the aqueous cleavage of the Si-O bond of SiF3-OSi(OH)3 (a cluster model of SiO2) by H2F3⁻, 3 further explicit waters, etchant at 1 mol/L, associative path; ωB97M-V/C-PCM//B3LYP-D4 (remark: this method missed its lab check; in ωB97M-V/SMD it lies below a neighboring minimum, so is no barrier from that side); ΔG(TS3, H transfer) vs. separated reactants at 25 °C: -10.1 kJ mol⁻¹
H$_{3}$PO$_{4}$-assisted hydrolysis of the Si–O bond in Si(OH)$_{3}$-OHf(OH)$_{3}$ (hafnium silicate cluster model) in aqueous solution, extra explicit waters: 3, etchant: 1 M, mechanism: associative; LC-ωPBE-D3(BJ)/SMD//B3LYP-D4 (remark: this method missed its lab check; in ωB97M-V/SMD it lies below a neighboring minimum, so is no barrier from that side; includes the metal's uptake of water; the metal may hold too few waters; forms with a further bridge, which can be much lower, were left out); ΔG‡ for Si-O bond cleavage via TS3 measured from the separated reactants at 25 °C: -1.2 kJ mol⁻¹
Y-O bond-breaking reaction in aqueous etching of Y silicate by the F⁻ ion (cluster model Y(OH)$_{2}$(H$_{2}$O)-OSi(OH)$_{3}$), with 3 extra explicit water molecules and 1 M etchant, route where the new group first attaches to the metal; PBE0-D3(BJ)/SMD//B3LYP-D4 (remark: this method missed its lab check; in ωB97M-V/SMD it lies below a neighboring minimum, so is no barrier from that side; the vibrations don't confirm a saddle; includes the metal's uptake of water; the metal may hold too few waters; forms with a further bridge, which can be much lower, were left out); ΔG‡ for Y-O bond cleavage via TS3 measured from the separated reactants at 25 °C: -16.2 kJ mol⁻¹
Ga(OH)$_{2}$(H$_{2}$O)-PH$_{2}$ + Cl$_{2}$ reaction in water (Ga–P bond oxidation, cluster model of GaP), reactants plus 3 explicit H2O, etchant conc. 1 M, multistep oxidative route; PBE0-D3(BJ)/SMD//B3LYP-D4 (remark: this method missed its lab check; in ωB97M-V/SMD it lies below a neighboring minimum, so is no barrier from that side; the vibrations don't confirm a saddle; includes the metal's uptake of water; the metal may hold too few waters); Gibbs energy of the third transition state relative to the separated reactants (Ga-Cl forms and P-Cl breaks, 25 °C): -233.0 kJ/mol
Si-N cleavage reaction in silicon nitride wet etching by aqueous H$_{2}$PO$_{4}$⁻ (model cluster Si(NH$_{2}$)$_{2}$F-NHSiH$_{3}$), extra explicit waters: 3, etchant: 1 M, mechanism: associative; ωB97M-V/C-PCM//B3LYP-D4 (remark: this method missed its lab check; no saddle was found, so a constrained structure stands in for it); ΔG‡ for Si-N bond cleavage via TS3 measured from the separated reactants at 25 °C: 29.0 kJ mol⁻¹
splitting of the silicon model compound Si(SiH$_{3}$)$_{2}$(OH)-SiH$_{3}$ at the Si-Si bond by the F⁻ anion in water, extra explicit waters: 6, etchant: 1 M, mechanism: associative; ωB97M-V/SMD//B3LYP-D4 (remark: this method missed its lab check; in ωB97M-V/SMD it lies below a neighboring minimum, so is no barrier from that side); ΔG(TS3, H transfer) vs. separated reactants at 25 °C: 49.0 kJ mol⁻¹
cleavage of the Si-N bond in Si(NH$_{2}$)$_{2}$(OH)-NHSiH$_{3}$ (Si3N4 cluster model) by aqueous HF in the presence of H$_{3}$PO$_{4}$, 3 more waters included explicitly, 1 mol dm⁻³ etchant with its components already associated, proceeds associatively; ωB97M-V/SMD//B3LYP-D4 (remark: this method missed its lab check; in ωB97M-V/SMD it lies below a neighboring minimum, so is no barrier from that side); Gibbs free energy change at 25 °C from the separated reactants to the third transition state (2 H transfers): -72.9 kJ mol⁻¹
the aqueous cleavage of the Si-O bond of SiF3-OSi(OH)F2 (a cluster model of SiO2) by HF with H3O⁺, 3 further explicit waters, etchant at 1 mol/L, its parts already together, associative path; ωB97M-V/C-PCM//B3LYP-D4 (remark: this method missed its lab check; in ωB97M-V/SMD it lies below a neighboring minimum, so is no barrier from that side); ΔG(TS3, H transfer) vs. separated reactants at 25 °C: 49.9 kJ mol⁻¹; ΔG(TS4) vs. separated reactants (Si–O cleavage, 25 °C): 49.4 kJ mol⁻¹
cleavage of the Si–N bond in the silicon nitride model cluster Si(OH)$_{3}$-NHSiH$_{3}$ by aqueous HF$_{2}$⁻ in the presence of NH$_{4}$⁺, 3 more waters included explicitly, 1 mol dm⁻³ etchant with its components already associated, proceeds associatively; ωB97M-V/SMD//B3LYP-D4 (remark: this method missed its lab check; in ωB97M-V/SMD it lies below a neighboring minimum, so is no barrier from that side); ΔG‡ for Si-N bond cleavage via TS3 measured from the separated reactants at 25 °C: -4.7 kJ mol⁻¹
the aqueous cleavage of the Ga-As bond of Ga(OH)2(H2O)-AsH2 (a cluster model of GaAs) by H3PO4, 1 further explicit water, etchant at 1 mol/L, a path on which the metal first binds the new group; ωB97M-V/C-PCM//B3LYP-D4 (remark: this method missed its lab check; in ωB97M-V/SMD it lies below a neighboring minimum, so is no barrier from that side; includes the metal's uptake of water; the metal may hold too few waters); ΔG‡ for Ga-As bond cleavage via TS3 measured from the separated reactants at 25 °C: -12.9 kJ mol⁻¹
reaction of HF with Si(SiH$_{3}$)$_{2}$(OH)–GeH$_{3}$ (model compound for SiGe) that cleaves the Si–Ge linkage in aqueous solution, extra explicit waters: 3, etchant: 1 M, mechanism: associative; ωB97M-V/C-PCM//B3LYP-D4 (remark: this method missed its lab check; in ωB97M-V/SMD it lies below a neighboring minimum, so is no barrier from that side); Gibbs free energy change at 25 °C from the separated reactants to the third transition state (2 H transfers): 65.7 kJ mol⁻¹
Ge wet-etch step modeled by Ge-Ge cleavage of the Ge(GeH$_{3}$)(OH)$_{2}$-GeH$_{3}$ cluster with H$_{3}$PO$_{4}$ in water, extra explicit waters: 3, etchant: 1 M, mechanism: associative; ωB97M-V/SMD//B3LYP-D4 (remark: this method missed its lab check; in ωB97M-V/SMD it lies below a neighboring minimum, so is no barrier from that side); Gibbs free energy change at 25 °C from the separated reactants to the third transition state (2 H transfers): 118.5 kJ mol⁻¹
Si–N bond cleavage by H$_{3}$PO$_{4}$ together with H$_{3}$O⁺ in the silicon nitride cluster model Si(NHSiH$_{3}$)$_{2}$(OH)-NHSiH$_{3}$ in aqueous solution, 3 more waters included explicitly, 1 mol dm⁻³ etchant with its components already associated, proceeds associatively; ωB97M-V/C-PCM//B3LYP-D4 (remark: this method missed its lab check); ΔG‡ for Si-N bond cleavage via TS3 measured from the separated reactants at 25 °C: 0.6 kJ mol⁻¹; ΔG(separated reactants → product complex) at 25 °C: -39.3 kJ mol⁻¹
Si–N bond-breaking reaction between H$_{3}$PO$_{4}$ and Si(NHSiH$_{3}$)$_{2}$F-NHSiH$_{3}$ (silicon nitride in the cluster approximation) under aqueous conditions, extra explicit waters: 3, etchant: 1 M, mechanism: associative; PBE0-D3(BJ)/SMD//B3LYP-D4 (remark: this method missed its lab check); ΔG‡ for Si-N bond cleavage via TS3 measured from the separated reactants at 25 °C: 9.8 kJ mol⁻¹; ΔG(separated reactants → product complex) at 25 °C: -35.1 kJ mol⁻¹
aqueous Zr-O scission with H$_{2}$O$_{2}$ as the etching species (no O-O cleavage, ZrF$_{3}$-OZr(OH)$_{3}$ cluster for ZrO$_{2}$), with 3 extra explicit water molecules and 1 M etchant, route where the new group first attaches to the metal; LC-ωPBE-D3(BJ)/SMD//B3LYP-D4 (remark: this method missed its lab check; in ωB97M-V/SMD it lies below a neighboring minimum, so is no barrier from that side; includes the metal's uptake of water; the metal may hold too few waters; forms with a further bridge, which can be much lower, were left out); ΔG‡ of TS3 for Zr–O formation with H transfer at 25 °C, measured from the separated reactants: -93.7 kJ mol⁻¹
the aqueous cleavage of the Al-O bond of Al(OH)2(H2O)-OSi(OH)3 (a cluster model of a silicate of Al) by F⁻, 3 further explicit waters, etchant at 1 mol/L, a path on which the metal first binds the new group; r2SCAN-D4/SMD//B3LYP-D4 (remark: this method missed its lab check; in ωB97M-V/SMD it lies below a neighboring minimum, so is no barrier from that side; includes the metal's uptake of water; the metal may hold too few waters; forms with a further bridge, which can be much lower, were left out); ΔG‡ for Al-O bond cleavage via TS3 measured from the separated reactants at 25 °C: -21.6 kJ mol⁻¹
aqueous oxidation of the Si-P bond of SiH2(OH)-PH2 (a cluster model of phosphorus-doped silicon) by peracetic acid, reactants plus 3 explicit H2O, etchant conc. 1 M, multistep oxidative route; LC-ωPBE-D3(BJ)/SMD//B3LYP-D4 (remark: this method missed its lab check; no saddle was found, so a constrained structure stands in for it); relative Gibbs energy of TS3 (Si-O scission and H transfer, 25 °C, separated reactants = 0): -279.2 kJ mol⁻¹
the aqueous cleavage of the Si-Si bond of SiH2(SiH3)-SiH3 (a cluster model of silicon) by OH⁻ with N(CH3)4⁺, 3 further explicit waters, etchant at 1 mol/L, its parts already together, associative path; ωB97M-V/C-PCM//B3LYP-D4 (remark: this method missed its lab check; in ωB97M-V/SMD it lies below a neighboring minimum, so is no barrier from that side); ΔG(TS3, H transfer) vs. separated reactants at 25 °C: 17.3 kJ mol⁻¹
SiO$_{2}$ etching by aqueous HF$_{2}$⁻ plus NH$_{4}$⁺ (cluster Si(OH)F$_{2}$-OSiH$_{3}$, Si-O bond broken), 3 more waters included explicitly, 1 mol dm⁻³ etchant with its components already associated, proceeds associatively; ωB97M-V/SMD//B3LYP-D4 (remark: this method missed its lab check; in ωB97M-V/SMD it lies below a neighboring minimum, so is no barrier from that side); Gibbs free energy change at 25 °C from the separated reactants to the third transition state (2 H transfers): 6.4 kJ mol⁻¹; Gibbs free energy change at 25 °C from the separated reactants to transition state 4 (H-transfer step): 3.7 kJ mol⁻¹
the aqueous cleavage of the Si-N bond of Si(CH3)(NH2)2-NHSiH3 (a cluster model of SiCN) by water, 3 further explicit waters, in pure water, associative path; ωB97M-V/SMD//B3LYP-D4 (remark: this method missed its lab check; in ωB97M-V/SMD it lies below a neighboring minimum, so is no barrier from that side); ΔG(TS3, H transfer) vs. separated reactants at 25 °C: 27.0 kJ mol⁻¹
aqueous Si–N bond cleavage in Si(NHSiH$_{3}$)$_{3}$-NH$_{2}$ (Si3N4 cluster model) by H2O with the assistance of NH$_{3}$, extra explicit waters: 3, etchant: 1 M, mechanism: associative; LC-ωPBE-D3(BJ)/SMD//B3LYP-D4 (remark: this method missed its lab check; in ωB97M-V/SMD it lies below a neighboring minimum, so is no barrier from that side); ΔG‡ for Si-N bond cleavage via TS3 measured from the separated reactants at 25 °C: 11.5 kJ mol⁻¹
the aqueous cleavage of the Si-N bond of Si(OH)3-NH2 (a cluster model of silicon nitride) by OH⁻ with N(CH3)4⁺, 3 further explicit waters, etchant at 1 mol/L, its parts already together, associative path; LC-ωPBE-D3(BJ)/SMD//B3LYP-D4 (remark: this method missed its lab check; in ωB97M-V/SMD it lies below a neighboring minimum, so is no barrier from that side); ΔG(TS3, H transfer) vs. separated reactants at 25 °C: -2.4 kJ mol⁻¹; ΔG(TS4) vs. separated reactants (Si–N cleavage, 25 °C): -4.9 kJ mol⁻¹
reaction of HF with SiF$_{3}$–OSiH$_{3}$ (model compound for SiO$_{2}$) that cleaves the Si–O linkage in aqueous solution, extra explicit waters: 3, etchant: 1 M, mechanism: associative; r2SCAN-D4/SMD//B3LYP-D4 (remark: this method missed its lab check; in ωB97M-V/SMD it lies below a neighboring minimum, so is no barrier from that side); ΔG(TS3, H transfer) vs. separated reactants at 25 °C: 0.2 kJ mol⁻¹
aqueous cleavage of the Si-O bond of Si(OH)3-OSi(OH)3 (a cluster model of SiO2) by water (helped by acetic acid), extra explicit waters: 3, etchant: 1 M, mechanism: associative; ωB97M-V/C-PCM//B3LYP-D4 (remark: this method missed its lab check; in ωB97M-V/SMD it lies below a neighboring minimum, so is no barrier from that side); ΔG‡ for Si-O bond cleavage via TS3 measured from the separated reactants at 25 °C: 66.1 kJ mol⁻¹